Calculated properties

## V_N–Cl complex near the SiO2/GaN(1-100) interface, 0.5 Å into the GaN from interface 1
DFT (r2SCAN) results
remark: one site in one model; includes a wider rearrangement of the stack; the carrier is trapped on other atoms nearby; its depth differs with its charge; not checked against measurements
binding energy of Cl relative to a free Cl atom (positive if bound), charge state 0 before and after binding: 3.05 eV
E_bind(Cl) (isolated-atom reference, exothermic positive, EF = E_CBM of GaN): 3.05 eV